| crystal | symmetry | system | functional | result |
|---|---|---|---|---|
| BaCuSeF(102) | P4/nmm | - | RPBE | adsorption energy of H by RPBE 0.82 eV |
| ScClF2 | Cmcm | - | HSE06+D3 | theoretical band gap 5.93 eV |
| Nb6Tc7Al | R-3 | (21-30) surface | r²SCAN | surface energy 2.99 J/m2 |
| Ba2Mg2Zn2B3As4N3 | P321 | - | r²SCAN | density 4.35 g/cm³; energy above competing phases 81 meV/atom; cohesive energy 4.49 eV/atom |
| NaTi5O10 | P2/m | - | r²SCAN | density 3.65 g/cm³; energy above competing phases 96 meV/atom; cohesive energy 6.42 eV/atom; states at Fermi level 0.18 per eV per atom |
| RhPtSiAs | Pmn21 | - | r²SCAN | formation energy -0.58 eV/atom |
| lead tungstate | P213 | - | r²SCAN | net magnetic moment 0.00 μB/atom |
| Ni7Ga4Si3 | R3 | - | r²SCAN | density 7.99 g/cm³; energy above competing phases 110 meV/atom; cohesive energy 4.50 eV/atom; states at Fermi level 0.25 per eV per atom |
| palladium dioxide | Pnnm | - | r2SCAN+rVV10 | bulk modulus 122 GPa |
| Sr12Ta7ReO32 | P1 | - | HSE06 | theoretical band gap with spin-orbit coupling 2.56 eV; density 6.30 g/cm³; energy above competing phases 57 meV/atom |
| Zr4Ru7As6 | Im-3m | - | revTPSS | formation energy -0.77 eV/atom |
| Pt4Sn3Sb | P63/mmc | - | r²SCAN | net magnetic moment 0.00 μB/atom |